{"compound": "ordered Ga0.75Al0.25P", "space_group": "#215", "system": "Be_Al, ordered alloy", "method": "r2SCAN", "QTAIM charge of the Be atom with the defect in the -1 charge state [e]": 1.61}